First-principles data

a-HfO2 (6.7 OH/nm²), reaction Hf(NMe2)4 → HfC8H24N4(H)* (in which the surface's O-H bond parts, with what it took from the surface in brackets; Hf(NMe2)4 = tetrakis(dimethylamido)hafnium) at a full inhibitor layer of 1-hexyne (bound by BuCCH + OH* → C6H9* + H2O; 5.0 per nm²), 1.19 nm² supercell; r2SCAN+rVV10 (remark: not checked against measurements; a higher saddle may lie on the way; an unconfirmed saddle; one patch of a glass that a learned potential made; the inhibitors move aside, over an unknown barrier); saddle-point energy relative to the isolated reactants 1.92 eV; E_a from the adsorbed state 2.71 eV